First-principles data

orthorhombic TiWPtCu (Pmmm) | HISS | density of states within about 0.2 eV of the Fermi level: 0.489 states/eV per atom | mean Fermi velocity: 5.277 10⁵ m/s
monoclinic TiSiTa<sub>2</sub>C<sub>4</sub> (P2/m) | r2SCAN | density of states within about 0.2 eV of the Fermi level: 0.309 states/eV per atom